Calculated properties

Sn4Cu3Au (C2), +1% (001) biaxial strain, out-of-plane dimension fixed by PBE+D3(BJ) → density of states within about 0.4 eV of the Fermi energy 0.340 states/eV per atom
AlYSc2O6 (P-6m2) by MACE-MPA-0+D3(BJ) (machine-learned potential) → V/N 12 Å3/atom
sodium bismuth titanate (P4mm) by PBE → reciprocal of the direction-averaged inverse hole effective mass 0.508 m_0
WSeTe, free-standing 2D crystal by WC → theoretical electronic band gap 1.5 eV